First-principles data

LAK on r2SCAN geometries predicts that an In atom (bonded to 5 O; 3.69 Å from the defect) at interstitial H (charge +1; as a hydroxyl; nearest metals Ga at 2.4 Å, Ga at 2.6 Å, Zn at 2.7 Å, Zn at 2.9 Å and In at 3.2 Å) in low-density amorphous structure of InGaZnO4 at 4.75 grams per cubic centimetre (remark: such values missed their lab check, which had only other elements; a learned potential made the glass; the sign means little, as η is near 1) has a ¹¹⁵In nuclear quadrupole coupling constant (C_Q) of -273 MHz.